Computed values

Task: estimate the PBEsol + Landauer transport result for Mg at the Σ5 [001] symmetric tilt grain boundary with (310) boundary plane in fcc Ir (replacing Ir, 4.28 solute atoms per nm²) (remark: the same calculation in r2SCAN missed its lab check on pure metals' clean boundaries; the solute changed the boundary's structure; may not be converged).
Answer: specific resistance added to the clean boundary's -0.061 fΩ m², specific resistance 0.723 fΩ m², mean electron reflection probability 59.8 % and Landauer conductance per area 0.8270 ×10¹⁵ S/m²